DFT results

Task: estimate the r²SCAN result for C on the Si site at the Σ11 (113)[1-10] symmetric tilt grain boundary in fluorite NiSi₂ (solute coverage of one atom per 0.72 nm²) (remark: not checked against measurements; the solute relaxes over 1 Å off that site).
Answer: segregation energy from its most stable form, off the lattice sites beside an empty Si site, in bulk NiSi2 (negative if bound) (most stable site) -1.91 eV

Q: What does r²SCAN give for C substituting for Si at the coincidence interface of Si-terminated NiSi2(111) with O-terminated α-quartz SiO2(0001) (one solute atom per 0.88 nm², matched at 7:4 surface cells, rotated by 19.1°, SiO2 strained by 2.4% and 2.4%) (remark: not checked against measurements; an idealized interface, with no sites tried inside the SiO2; the partner has distorted)?
A: The segregation energy from its most stable form, off the lattice sites beside an empty Si site, in bulk NiSi2 (negative if bound) (most stable site) is -2.24 eV.